Calculations on InAs (space group F-43m) doped with 5.6×10²⁰ cm⁻³ Te occupying 3.12% of the As sublattice (periodic array of neutral dopants, at the undoped r2SCAN+rVV10 lattice, no spin-orbit coupling) with TASK on r2SCAN geometries (remark: not checked against measurements; the sampled k-points may miss some valleys) yield an ε_F − ε_c of 1.239 eV. With LC-ωPBE-D3(BJ)/SMD//B3LYP-D4, we obtain for the aqueous oxidation of the Si-Ge bond of SiH(OH)2-GeH3 (a cluster model of SiGe) by H2O2 (3 further explicit waters, etchant at 1 mol/L, multistep oxidation) (remark: this method missed its lab check; in ωB97M-V/SMD it lies below a neighboring minimum, so is no barrier from that side) a G_rel of the Si–O bond-forming, H-transfer transition state TS1 (25 °C, zero at separated reactants) of 77.6 kJ/mol and a Gibbs free energy of TS2 (2 H transfers) relative to the separated reactants at 25 °C of 73.2 kJ/mol. Calculations on a C atom (bonded to 3 H and C; one of 4 alike) of intact adsorbed SiH3(NiPr2) on amorphous HfO2 with 6.7 OH groups/nm² (coverage 0.84 per nm²) with r2SCAN ΔSCF on r2SCAN+rVV10 geometries (remark: its lab check passed, but had no case like this; one small patch, and a learned potential made the glass) yield a C 1s BE (vs. E_vac of the adsorbate-free surface, one-point calibration to experiment) of 289.83 eV. With CCSD(T)//ωB97X-D3(BJ), we obtain for the dissociation of CoI(CO)2 into Co(CO)2 and I in the gas phase (remark: not checked against measurements) a bond dissociation energy (BDE) at 0 K of 2.50 eV. Calculations on the aqueous cleavage of the Ge-H bond of GeH(GeH3)2-H (a cluster model of germanium) by water (helped by NH3) (3 further explicit waters, etchant at 1 mol/L, direct path with no adduct) with LC-ωPBE-D3(BJ)/SMD//B3LYP-D4 (remark: this method missed its lab check) yield a G_rel of the reactant complex (RC) at 25 °C, with the infinitely separated reactants set to zero of 23.6 kJ/mol, a Gibbs energy of activation Δ‡G from separated reactants (germanium–oxygen bond formation, germanium–hydrogen bond cleavage and hydrogen transfer, T = 25 °C) of 147.0 kJ/mol and a ΔG(separated reactants → product complex) at 25 °C of 26.1 kJ/mol. With r2SCAN ΔSCF on r2SCAN+rVV10 geometries, we obtain for a surface Al atom (bonded to 3 N, and to C of the adsorbate; 0.2 Å above the adsorbate-free surface's top heavy atom) beside reacted AlMe2Cl (split into CH3AlCl (on Al and N) and CH3 (on Al)) on bare AlN(10-10) (coverage 1.08 per nm²) (remark: its lab check passed, but had no case like this; its calibration, in a metal, may not carry over; other products may be lower) an Al 2p3/2 BE (vs. E_vac of the adsorbate-free surface, one-point calibration to experiment) of 77.59 eV. Calculations on an O atom (neighbours Zn at 1.86 Å (which has 3 O), In at 2.04 Å (5 O), In at 2.10 Å (5 O); 3.3 Å from the defect) at an O vacancy (charge +2; the missing O was bonded to 2 In and 1 Ga; nearest metals In at 2.3 Å, Ga at 2.9 Å, In at 3.0 Å, Ga at 3.7 Å and Ga at 3.8 Å) in amorphous InGaZnO4 with r2SCAN (remark: such values missed their lab check; a learned potential made the glass) yield a NQCC C_Q for ¹⁷O of 4.53 MHz and an electric-field-gradient (EFG) asymmetry η of 0.06. Calculations on the elementary step SiClN(CH3)2* + * → SiN(CH3)2* + Cl* on tetragonal WSi2(112) with Si termination with rev-vdW-DF2 (remark: this method missed its lab check) yield an activation energy (E_a) relative to the adsorbed reactant state of 0.41 eV. Calculations on the 24 O atoms (those within 4 Å of the defect) at an O vacancy holding two H (charge 0; as two H on metals; the missing O was bonded to 4 In; nearest metals In at 2.3 Å, In at 2.6 Å, In at 2.6 Å, In at 2.8 Å and Zn at 3.0 Å) in amorphous In-Zn oxide (In:Zn = 1:2) with r2SCAN (remark: not checked against measurements; a learned potential made the glass) yield a mean initial-state O 1s core-level shift (CLS) in binding energy vs. the same atoms without the defect of -0.08 eV. With r2SCAN+rVV10, we obtain for clean TiC(100) with adsorbed SiH4 (coverage 0.82 per nm², intact) (remark: at best metastable, as a reacted form is lower in r2SCAN+rVV10) a surface distortion energy of 0.22 eV, an E_def(adsorbate) of 2.84 eV, an interaction energy between the distorted adsorbate and distorted surface of -3.90 eV, a non-local dispersion part of the adsorption energy of -0.26 eV, a ZPE change on adsorption of 0.05 eV and a highest adsorbate harmonic frequency of 2133 cm-1. With scalar-relativistic r2SCAN, we obtain for the Pd–Pt pair (neutral atoms, isolated) (lowest electronic state found, spin-unrestricted) a N↑ − N↓ at 1.3 Å separation of 4, a N↑ − N↓ at 1.4 Å separation of 2, a N↑ − N↓ at 1.5 Å separation of 2, a N↑ − N↓ at 1.6 Å separation of 2, a N↑ − N↓ at 1.8 Å separation of 2 and a N↑ − N↓ at 2 Å separation of 2. With ωB97X-D3(BJ), we obtain for gaseous CBr2I2 (name: dibromodiiodomethane) a C Hirshfeld charge of -0.09 e, a Hirshfeld charge on each Br atom of 0.00 e and a Hirshfeld charge on each I atom of 0.04 e. Calculations on Mo((CH3)3CN)2Cl adsorbed on Mo(110) with rev-vdW-DF2 (remark: some starts fell apart, so it may be short-lived) yield a Mo-Cl bond length of the adsorbed species of 2.62 Å. With LDA on PBEsol geometries, we obtain for anti-site disordering in Ru2Al3 (I4/mmm, tetragonal) (long-range order parameter 0.90, where 1 is ordered and 0 random) (remark: run without spin, though such a defect may be magnetic) an electronic density of states at the Fermi energy, N(E_F) of 0.38 states/(eV atom) and a per-atom energy increase over the pristine crystal of 0.085 eV atom⁻¹. Calculations on a Ga atom (bonded to 4 O at 1.81 to 1.89 Å) (the lower in coupling of 2 such) in non-crystalline Ga-Zn oxide of metal composition Ga:Zn = 1:1 (defect-free, quenched sample 1) with r2SCAN with semicore states (remark: such values missed their lab check; a learned potential made the glass) yield a ⁷¹Ga C_Q of 13.5 MHz. Calculations on H_i in a-In-Ga-Zn-O (In:Ga:Zn = 1:1:2) (mean over 7 sites with 2 Zn around the site) with HSE06 (remark: a learned potential made the glass; not checked against measurements; in r2SCAN it would probably ionise first at some sites) yield a smallest activation energy for an elementary H jump between metal cations, charge state -1 of 0.85 eV. With r2SCAN+rVV10, we obtain for HfCl4 adsorbed on a full inhibitor layer of hexanethiol (bound by HexSH → C6H13S* + ½ H2; 6.1 per nm²), less one molecule per cell, on bare Cu(111) (1.48 nm² cell) a closest Cl···H contact, Cl of the molecule to H of an inhibitor of 2.91 Å, a precursor Hf height relative to the top of the undisturbed layer (highest heavy atom) of 1.6 Å and a Bader net charge of the adsorbate of 0.01 e. With r2SCAN+rVV10 on rescaled rev-vdW-DF2 geometries, we obtain for In-substituted θ-CuAl2(001) (Al-terminated, one Al → In, site depth 4.7 Å) (remark: the same calculation in rev-vdW-DF2 missed its lab check on pure metals) a formation energy of substitutional In at the Al site relative to InH3(g) − 3/2 H2(g) and Al(s) of -1.34 eV. With r2SCAN, we obtain for S_Al at the Σ5 (210)[001] STGB of CsCl-type RuAl (one solute atom per 1.19 nm²) (remark: not checked against measurements) a lowest segregation energy, referenced to a substitutional site in bulk RuAl (negative values favour segregation) of -1.03 eV. Calculations on interstitial O in amorphous In-Zn oxide (In:Zn = 1:5) (at a site where it rests at charge 0 as a peroxide ion, with O bonded to In at 2.19 Å, Zn at 2.32 Å, and O bonded to Zn at 1.99 Å, Zn at 2.02 Å, In at 2.34 Å) with r2SCAN (remark: a learned potential made the glass; not checked against measurements, and a related check on crystals missed; a single hole may be bound too weakly; one site in one model; includes a lasting rearrangement of the glass; the holes would rather be in the valence band) yield an effective correlation energy U of 0.33 eV. Calculations on an N atom (bonded to H and 2 C, and to Al of the surface) of intact adsorbed HNEtMe on amorphous Al2O3 with 7.2 OH groups/nm² (coverage 0.90 per nm²) with r2SCAN ΔSCF on r2SCAN+rVV10 geometries (remark: not checked against measurements; one small patch, and a learned potential made the glass; the surface is metastable, as it has a lower form) yield a core-level N 1s binding-energy shift (relative to N bonded to H and 2 C in gaseous HNEtMe) of 0.95 eV, an initial-state part of the N 1s shift (relative to N bonded to H and 2 C in gaseous HNEtMe) of 2.09 eV and a final-state (screening) part of the N 1s shift (relative to N bonded to H and 2 C in gaseous HNEtMe) of -1.14 eV. Calculations on α-HfSb2 (r2SCAN structure, axes c < a < b) with HSE06 yield a Sharvin conductance per unit area through the (111) plane of 0.0837 ×10¹⁵ S/m². With transition-state theory on HSE06-D3(BJ)//r2SCAN+rVV10, we obtain for the reaction Ga (adatom) + Ge (top layer) → Ga (top layer) + Ge (adatom) (an adatom's exchange into the top layer) on clean Si(001)-2x1, Ge top layer (2.36 nm² cell) (remark: not checked against measurements) a decadic logarithm of the kinetic constant for passing over the barrier, k in s⁻¹, at 400 °C of 5.2, a decadic logarithm of the kinetic constant for passing over the barrier, k in s⁻¹, at 600 °C of 6.9, a decadic logarithm of the kinetic constant for passing over the barrier, k in s⁻¹, at 800 °C of 7.9 and a decadic logarithm of the kinetic constant for passing over the barrier, k in s⁻¹, at 1000 °C of 8.7. Calculations on the reaction Ti(cyclo[CCHCHCHCHCH])(C6H6)* → Ti(C6H6)* + cyclo[CCHCHCHCHCH]* on Al-terminated γ-TiAl(110) with harmonic transition-state theory on optB88-vdW//rev-vdW-DF2 (remark: the same calculation in rev-vdW-DF2 missed its lab check on barriers; the program warned about an electronic state) yield a base-10 logarithm of the forward reaction rate constant in s⁻¹ at 200 °C of 11.0, a base-10 logarithm of the forward reaction rate constant in s⁻¹ at 300 °C of 11.3, a base-10 logarithm of the forward reaction rate constant in s⁻¹ at 400 °C of 11.5 and a log10 of the reverse rate constant in s⁻¹ at 300 °C, per site at unit coverages of 9.2. With rev-vdW-DF2//r2SCAN+rVV10, we obtain for the reaction H2O(g) → OH* + H* (dissociative adsorption) at the two atoms of one dimer (bare Ge and bare Ge) on Si(001)-(2×1):H surface, apart from the reacting sites (2.36 nm² cell) (remark: r2SCAN+rVV10 missed its lab check on barriers) an energy barrier measured from the adsorbed state of 0.71 eV, an energy of the transition state above the separated reactants of 0.20 eV and an E_a,rev of 1.38 eV. Calculations on the aqueous cleavage of the Si-O bond of Si(CH3)3-OSiH3 (a cluster model of a low-k organosilicate) by HO2⁻ (keeping its O-O bond) (3 further explicit waters, etchant at 1 mol/L, associative path) with LC-ωPBE-D3(BJ)/SMD//B3LYP-D4 (remark: this method missed its lab check; the change with temperature is unreliable) yield a base-10 logarithm of the per-bond Eyring rate in s⁻¹ at 80 °C and an etchant concentration of 1 mol L⁻¹ of 1.3. Calculations on the gas-phase ion-pair formation e⁻ + SnH2(OH) → SnH2⁺ (as loosely held pieces) + OH⁻ + e⁻ with CCSD(T)//ωB97X-D3(BJ) (remark: not checked against measurements) yield an E_th (thermochemical, 0 K) of 8.70 eV. Calculations on an isolated pair of neutral Mg and Cd atoms (lowest electronic state found, relative to the separate atoms) with scalar-relativistic r2SCAN (remark: not checked against measurements) yield an interaction energy at a separation of 1.1 Å of 66.17 eV, an interaction energy at a separation of 1.2 Å of 43.33 eV, an interaction energy at a separation of 1.3 Å of 29.10 eV, an interaction energy at a separation of 1.4 Å of 20.06 eV, an interaction energy at a separation of 1.5 Å of 14.17 eV and an interaction energy at a separation of 1.6 Å of 10.21 eV. Calculations on the surface reaction CH2C(O)CHCO(ads) + O(ads) → CHC(O)CHCO(ads) + OH(ads) on Ru(10-11) with optB88-vdW//rev-vdW-DF2 (remark: the same calculation in rev-vdW-DF2 missed its lab check) yield a transition-state energy relative to the separately adsorbed reactants of 1.74 eV. With CCSD(T)//PBE0-D3(BJ), we obtain for the gas-phase reaction Ir(EtCp)(cod) + HF → IrF(cod) + EtCpH (cod: 1,5-cyclooctadiene) (remark: not checked against measurements) an enthalpy of reaction at 298 K of 196.8 kJ/mol. Calculations on a threefold-coordinated Ga atom with one dangling bond and three N neighbours, near the interface between Si3N4 and the polar faces of Al0.25Ga0.75N (0.6 Å into the Al0.25Ga0.75N from interface 1, the metal face, (0001), of Al0.25Ga0.75N against Si3N4, total charge 0, reaction: Ga• + H2 → Ga-H + H) with RPBE (remark: one path at one site in one model; the released atom ends up bonded, not free; an end point may not be fully relaxed; the path dips below its start; not checked against measurements) yield an energy of the reaction-path starting point relative to the neutral dangling bond and H2 at infinite separation of 1.06 eV. With transition-state theory on optB88-vdW//r2SCAN+rVV10, we obtain for the reaction Mo(cht)(CO)3 → Mo(cht)(CO)2* + CO* (Mo(cht)(CO)3 = tricarbonyl(cycloheptatriene)molybdenum) on Pt(111) (clean surface) (1.07 nm² cell, gas at 10 Pa) (remark: r2SCAN+rVV10 missed its lab check on sticking probabilities; a lower, reacted state exists; crowded by its periodic images; its electronic state is in doubt; the adsorbed molecule has a nearly broken bond; the product can fall back, so it assumes a further step that takes 1 s) a base-10 logarithm of the per-site net rate in s⁻¹ at 150 °C, assuming no competing reactions of 1.1, a base-10 logarithm of the per-site net rate in s⁻¹ at 250 °C, assuming no competing reactions of 1.2, a base-10 logarithm of the per-site net rate in s⁻¹ at 350 °C, assuming no competing reactions of 1.3 and a base-10 logarithm of the per-site net rate in s⁻¹ at 450 °C, assuming no competing reactions of 1.4.